| Compound | Space group | Functional | Result |
|---|---|---|---|
| triclinic Bi6MgO20P4 | P-1 | r²SCAN | distance between the nearest phosphorus and oxygen atoms 1.53 angstrom; distance between the nearest bismuth and oxygen atoms 2.09 angstrom; distance between the nearest magnesium and oxygen atoms 2.11 angstrom |
| Ag6SbF12 | R-3 | r²SCAN | mean Ag Bader volume 19.9 Å³; mean Sb Bader volume 8.3 Å³; mean F Bader volume 14.4 Å³ |
| monoclinic Zn2Pt4La3 | C2/m | r²SCAN | unscreened plasma frequency 3.48 eV; root mean square (RMS) electron velocity on the Fermi surface 4.22 ×10⁵ m/s; ρ_0λ product 18.7 ×10⁻¹⁶ Ω m²; lowest plasma frequency ω_p 2.81 eV; largest principal plasma frequency 3.98 eV; ρ × λ (best axis) 14.8 ×10⁻¹⁶ Ω m² |
| monoclinic SnRuY2Si | C2/m | r²SCAN | Fermi-level density of states 0.51 per eV per atom |